We ran PET-OMat-S (machine-learned potential) on Ti$_{3}$Ga (space group I4/mmm, tetragonal) (+3% biaxial strain in the (001) plane) and found that its strain-induced change in total energy is 14.39 meV/atom and its average in-plane normal stress (+ tensile, − compressive) is 4.381 GPa.

We ran rigid-ion Morse (force field) on ilmenite zinc tin trioxide (-1% uniaxial strain along [0001]) and found that its strain-induced change in total energy is 0.711 meV/atom and its uniaxial stress (+ tensile, − compressive) is -2.051 GPa.

When K$_{3}$AsP$_{2}$ (space group C2/c, monoclinic) (+1.6% uniaxial strain along [100], other dimensions held) is calculated with DFT (LDA), the strain-induced change in total energy is 0.778 meV/atom and the uniaxial stress (+ tensile, − compressive) is 0.519 GPa.

When MoPd (space group Pmma, orthorhombic) (+4.5% biaxial strain in the (100) plane) is calculated with PET-OMAD-S (machine-learned potential), the strain-induced change in total energy is 66.37 meV/atom and the average in-plane normal stress (+ tensile, − compressive) is 14.45 GPa.

When Ti$_{2}$Cu$_{3}$ (space group Cmcm, orthorhombic) (+3% shear strain between [001] and [100]) is calculated with EAM (force field) (remark: doubtful: it relaxed to a cell whose proportions differ from the given one's by over 8%), the strain-induced change in total energy is 3.185 meV/atom and the τ is 2.364 GPa.

We ran MACE-MPA-0 (machine-learned potential) on Ba$_{3}$SrAu$_{2}$O (space group C2/m, monoclinic) (-1% uniaxial strain along [010]) and found that its strain-induced change in total energy is 0.416 meV/atom and its uniaxial stress (+ tensile, − compressive) is -0.401 GPa.

When Ti$_{4}$AgAl$_{5}$ (space group P4/mmm, tetragonal) (+2.4% uniaxial strain along [001]) is calculated with EAM (force field), the strain-induced change in total energy is 1.096 meV/atom and the uniaxial stress (+ tensile, − compressive) is 0.792 GPa.

When CsMg3ZnPAs2 (space group Pmm2) (-1% biaxial strain in the (010) plane) is calculated with MACE-MPA-0+D3(BJ) (machine-learned potential), the strain-induced change in total energy is 0.926 meV/atom and the average in-plane normal stress (+ tensile, − compressive) is -0.633 GPa.

We ran DFT (r2SCAN) on Li$_{10}$SiP$_{2}$Se$_{12}$ (space group P4$_{2}$mc, tetragonal) (+1% uniaxial strain along [100]) and found that its strain-induced change in total energy is 0.181 meV/atom and its uniaxial stress (+ tensile, − compressive) is 0.259 GPa.

When Au2Pb (space group Fd-3m) (-1.5% biaxial strain in the (001) plane) is calculated with PET-OMat-S (machine-learned potential), the strain-induced change in total energy is 0.789 meV/atom and the average in-plane normal stress (+ tensile, − compressive) is -0.411 GPa.

We ran r2SCAN+D3(BJ)-ATM on C$_{12}$H$_{8}$O$_{4}$S$_{4}$ (space group C222$_{1}$, orthorhombic) (+2.4% biaxial strain in the (001) plane) and found that its strain-induced change in total energy is 1.708 meV/atom and its average in-plane normal stress (+ tensile, − compressive) is 0.881 GPa.

We ran SevenNet-0 (machine-learned potential) on Ga$_{3}$Al$_{5}$N$_{7}$P (space group P3m1, trigonal) (+0.75% shear strain between [1-100] and [0001]) and found that its strain-induced change in total energy is 0.131 meV/atom and its τ is 0.467 GPa.

We ran SevenNet-l3i5 (machine-learned potential) on ScAg5As (space group P4/mmm) (+2% biaxial strain in the (001) plane, other dimensions held) and found that its strain-induced change in total energy is 7.827 meV/atom and its average in-plane normal stress (+ tensile, − compressive) is 2.984 GPa.

When Co$_{4}$NiCu$_{5}$ (space group Cm, monoclinic) (+2.4% biaxial strain in the (100) plane) is calculated with PET-OMat-S (machine-learned potential), the strain-induced change in total energy is 10.29 meV/atom and the average in-plane normal stress (+ tensile, − compressive) is 5.860 GPa.

When Ga$_{2}$Al$_{2}$B$_{3}$As$_{7}$ (space group R3m, rhombohedral) (+3% biaxial strain in the (0001) plane) is calculated with PET-OMAD-S (machine-learned potential), the strain-induced change in total energy is 17.41 meV/atom and the average in-plane normal stress (+ tensile, − compressive) is 4.786 GPa.

When IrCo$_{2}$Ni$_{8}$ (space group C2/m, monoclinic) (-3% uniaxial strain along [010]) is calculated with PET-OMat-S (machine-learned potential), the strain-induced change in total energy is 4.660 meV/atom and the uniaxial stress (+ tensile, − compressive) is -4.263 GPa.

We ran PET-OMAD-S (machine-learned potential) on Ga3Al2N4P (space group R3m) (+2.4% uniaxial strain along [0001]) and found that its strain-induced change in total energy is 6.297 meV/atom and its uniaxial stress (+ tensile, − compressive) is 6.702 GPa.

We ran PET-OMAD-S (machine-learned potential) on FeSi-type ruthenium monosilicide (space group P2$_{1}$3, cubic) (+0.8% uniaxial strain along [110]) and found that its strain-induced change in total energy is 0.566 meV/atom and its uniaxial stress (+ tensile, − compressive) is 1.845 GPa.

We ran PET-OMAD-S (machine-learned potential) on In2Al4As3P3 (space group P3m1) (-1.5% biaxial strain in the (0001) plane) and found that its strain-induced change in total energy is 4.816 meV/atom and its average in-plane normal stress (+ tensile, − compressive) is -2.255 GPa.

When K$_{2}$AgCl (space group Cmcm, orthorhombic) (+2.25% shear strain between [001] and [100]) is calculated with DFT (r2SCAN), the strain-induced change in total energy is 0.654 meV/atom and the τ is 0.273 GPa.

When Pt3Pd2In (space group Fddd) (-3% biaxial strain in the (001) plane) is calculated with PET-OMAD-S (machine-learned potential), the strain-induced change in total energy is 24.16 meV/atom and the average in-plane normal stress (+ tensile, − compressive) is -7.862 GPa.

When indium gallium zinc oxide (InGaZnO$_{4}$) (space group R3m, rhombohedral) (+4.5% shear strain between [11-20] and [1-100]) is calculated with PET-OMat-S (machine-learned potential), the strain-induced change in total energy is 4.322 meV/atom and the τ is 2.481 GPa.

We ran DFT (PBEsol) on CuIn$_{5}$ (space group P4/mmm, tetragonal) (-4.5% biaxial strain in the (100) plane) (remark: doubtful) and found that its strain-induced change in total energy is 18.39 meV/atom.

When MoCr$_{2}$Ge (space group Ama2, orthorhombic) (-3% biaxial strain in the (010) plane, other dimensions held) is calculated with MACE-MPA-0 (machine-learned potential), the strain-induced change in total energy is 42.46 meV/atom and the average in-plane normal stress (+ tensile, − compressive) is -19.37 GPa.

When germanium(IV) selenide (GeSe$_{2}$) (space group I$\bar{4}$2d, tetragonal) (-1.5% biaxial strain in the (110) plane) is calculated with DFT (LDA) (remark: doubtful: it relaxed to a cell whose proportions differ from the given one's by over 8%), the strain-induced change in total energy is 1.831 meV/atom and the average in-plane normal stress (+ tensile, − compressive) is -0.776 GPa.

We ran DFT (r2SCAN) on zircon-type bismuth orthovanadate (+1.5% uniaxial strain along [001]) and found that its strain-induced change in total energy is 2.035 meV/atom and its uniaxial stress (+ tensile, − compressive) is 3.110 GPa.

When SiSb$_{4}$Te$_{7}$ (space group P$\bar{3}$m1, trigonal) (-1.2% biaxial strain in the (0001) plane) is calculated with rev-vdW-DF2, the strain-induced change in total energy is 2.094 meV/atom and the average in-plane normal stress (+ tensile, − compressive) is -0.899 GPa.

When InSH (space group Pm, monoclinic) (+2% uniaxial strain along [001], other dimensions held) is calculated with PET-MAD-S 1.6+D3(BJ) (machine-learned potential) (remark: doubtful), the strain-induced change in total energy is 1.538 meV/atom and the uniaxial stress (+ tensile, − compressive) is 1.161 GPa.

When elemental nitrogen (N) (space group P$\bar{1}$, triclinic) (+1.5% uniaxial strain along [010]) is calculated with MACE-MPA-0+D3(BJ) (machine-learned potential), the strain-induced change in total energy is -0.476 meV/atom and the uniaxial stress (+ tensile, − compressive) is 0.034 GPa.

When ZrTaRu$_{2}$ (space group P4/mmm, tetragonal) (+2.4% uniaxial strain along [100]) is calculated with PET-OMat-S (machine-learned potential), the strain-induced change in total energy is 2.662 meV/atom and the uniaxial stress (+ tensile, − compressive) is 1.851 GPa.

When Mg$_{2}$RuH$_{6}$ (space group Fm$\bar{3}$m, cubic) (+2% uniaxial strain along [111], other dimensions held) is calculated with DFT (r2SCAN), the strain-induced change in total energy is 1.288 meV/atom and the uniaxial stress (+ tensile, − compressive) is 2.926 GPa.

We ran GFN1-xTB (tight binding) on Ag$_{6}$Cu (space group C2/m, monoclinic) (+3.6% shear strain between [100] and [010]) and found that its strain-induced change in total energy is 2.221 meV/atom and its τ is 1.109 GPa.